Computed values

Crystal  Space group  Functional  Result
PbP2O7  P21  r2SCAN meta-GGA  electrons per atom (filled shells, Pb 6s) 0.9; band centre from the valence band top (filled shells, Pb 6s) -7.91 eV; electrons per atom (filled shells, Pb 6p) 0.9; band centre from the valence band top (filled shells, Pb 6p) -4.93 eV; electrons per atom (filled shells, P 3p) 1.1; band centre from the valence band top (filled shells, P 3p) -4.95 eV
Na2PbGeCl6  R3  r²SCAN+rVV10  electrons per atom (filled shells, Cl 3p) 5.5; band centre from the valence band top (filled shells, Cl 3p) -2.22 eV
Ca4BiSbS  Cmcm  r²SCAN+rVV10  electrons per atom (filled shells, Bi 6s) 1.8; band centre from the valence band top (filled shells, Bi 6s) -10.00 eV; electrons per atom (filled shells, Bi 6p) 4.9; band centre from the valence band top (filled shells, Bi 6p) -1.40 eV; electrons per atom (filled shells, Sb 5s) 1.8; band centre from the valence band top (filled shells, Sb 5s) -8.39 eV
C2H8Co3O10S2  P21/c  r²SCAN+rVV10  electrons per atom (filled shells, Co 3d) 7.2; band centre from the valence band top (filled shells, Co 3d) -2.08 eV; electrons per atom (filled shells, H 1s) 0.5; band centre from the valence band top (filled shells, H 1s) -7.38 eV; electrons per atom (filled shells, C 2p) 3.2; band centre from the valence band top (filled shells, C 2p) -6.90 eV